1. 4H-SiC, substitutional F impurity at the C site paired with a substitutional vanadium impurity at the Si site, 4H polytype, charge +2, spin 1, on the hexagonal site of C and the quasi-cubic site of Si, about C1 symmetry, nucleus: Si with 4 C at 1.87 to 1.90 Å, 3.14 Å from the atom with the most spin, mean of 2 alike: hybrid DFT (HSE06) (remark: the isotropic part lacks core polarization) eigenvalue of A(²⁹Si) closest to zero -14.1 MHz, intermediate-magnitude principal value of the ²⁹Si hyperfine tensor -14.3 MHz, largest-magnitude principal value of the ²⁹Si hyperfine tensor -17.9 MHz